DFT-LDA run on CdSn₂O₂I₂ in C2/m finished: electron effective mass = 0.31 m_0
TASK run on InAl₄NSb₄ in I4̄, under 1 GPa finished: electron effective mass = 0.13 m_0
r2SCAN meta-GGA run on tetragonal strontium nickel tungstate, +1% strain applied along the [001] axis (remark: doubtful) finished: electron effective mass = 0.89 m_0
r2SCAN meta-GGA run on chalcopyrite-type CuPN₂, uniaxial [001] strain of -2.4%, laterally clamped finished: electron effective mass = 0.40 m_0